Calculations on Pb substituting for W in WPt2 in Immm (1 in 9) with PET-OMAD-S (machine-learned potential) yield a substitution energy E_sub of 2.33 eV.
Calculations on Sc5Si3 in No. 193 with PBEsol+SOC yield a density of states within about 0.4 eV of the Fermi energy of 0.701 states/eV per atom.